Computed values

Ga4 Mn1 Ru5 (space group P4/mmm, no. 123)
functional: PET-OMat-S (machine-learned potential)
stiffness matrix element C44: 101.8 GPa
polycrystalline Poisson's ratio ν (Hill average): 0.301
aggregate compressional wave velocity VP: 5.536 km s⁻¹
transverse sound velocity vt of the polycrystalline aggregate: 2.952 km s⁻¹
elastic Debye temperature θD: 409.7 K

Rh2 Sn1 Y3 (space group P4/mmm, no. 123)
functional: PET-OMAD-S (machine-learned potential)
stiffness matrix element C44: 35.76 GPa
polycrystalline Poisson's ratio ν (Hill average): 0.344
aggregate compressional wave velocity VP: 4.062 km s⁻¹
transverse sound velocity vt of the polycrystalline aggregate: 1.979 km s⁻¹
elastic Debye temperature θD: 238.2 K

La2 Mg5 Sc1 (space group I4/mmm, no. 139)
functional: MACE-MPA-0 (machine-learned potential)
stiffness matrix element C44: 34.23 GPa
polycrystalline Poisson's ratio ν (Hill average): 0.283
aggregate compressional wave velocity VP: 4.168 km s⁻¹
transverse sound velocity vt of the polycrystalline aggregate: 2.292 km s⁻¹
elastic Debye temperature θD: 253.8 K

Mn1 Pt3 Si4 Sr2 (space group P-4m2, no. 115)
functional: PET-OMat-S (machine-learned potential)
stiffness matrix element C44: 57.70 GPa
polycrystalline Poisson's ratio ν (Hill average): 0.307

tetragonal H4NBr
functional: DFT (LDA)
stiffness matrix element C44: 14.45 GPa
polycrystalline Poisson's ratio ν (Hill average): 0.238

Ga4 Pt3 Sr1 (space group P4/mmm, no. 123)
functional: PET-OMat-S (machine-learned potential)
stiffness matrix element C44: 27.91 GPa
polycrystalline Poisson's ratio ν (Hill average): 0.393

Co6Pd (space group R-3m)
functional: MEAM (force field)
stiffness matrix element C44: 86.65 GPa
polycrystalline Poisson's ratio ν (Hill average): 0.313
aggregate compressional wave velocity VP: 5.968 km s⁻¹
transverse sound velocity vt of the polycrystalline aggregate: 3.112 km s⁻¹
elastic Debye temperature θD: 456.5 K

Al2 Co3 Ti1 (space group P4/mmm, no. 123)
functional: MACE-MPA-0 (machine-learned potential)
stiffness matrix element C44: 113.8 GPa
polycrystalline Poisson's ratio ν (Hill average): 0.284
aggregate compressional wave velocity VP: 6.760 km s⁻¹
transverse sound velocity vt of the polycrystalline aggregate: 3.714 km s⁻¹
elastic Debye temperature θD: 535.9 K

Ag2 La1 Sn1 (space group P63/mmc, no. 194)
functional: MACE-MPA-0 (machine-learned potential)
stiffness matrix element C44: 30.29 GPa
polycrystalline Poisson's ratio ν (Hill average): 0.340
aggregate compressional wave velocity VP: 3.576 km s⁻¹
transverse sound velocity vt of the polycrystalline aggregate: 1.760 km s⁻¹
elastic Debye temperature θD: 203.2 K

Ni1 Pt2 Ru3 (space group P3m1, no. 156)
functional: SevenNet-l3i5 (machine-learned potential)
stiffness matrix element C44: 59.37 GPa
polycrystalline Poisson's ratio ν (Hill average): 0.382
aggregate compressional wave velocity VP: 4.955 km s⁻¹
transverse sound velocity vt of the polycrystalline aggregate: 2.162 km s⁻¹
elastic Debye temperature θD: 300.0 K

Pt1 Te2 Ti6 (space group P-62m, no. 189)
functional: PET-MAD-S 1.6 (machine-learned potential)
stiffness matrix element C44: 60.64 GPa
polycrystalline Poisson's ratio ν (Hill average): 0.319
aggregate compressional wave velocity VP: 5.157 km s⁻¹
transverse sound velocity vt of the polycrystalline aggregate: 2.659 km s⁻¹
elastic Debye temperature θD: 337.5 K

Cu2 La1 Zn4 (space group I4/mmm, no. 139)
functional: MACE-MPA-0 (machine-learned potential)
stiffness matrix element C44: 30.21 GPa
polycrystalline Poisson's ratio ν (Hill average): 0.316
aggregate compressional wave velocity VP: 4.001 km s⁻¹
transverse sound velocity vt of the polycrystalline aggregate: 2.076 km s⁻¹
elastic Debye temperature θD: 270.6 K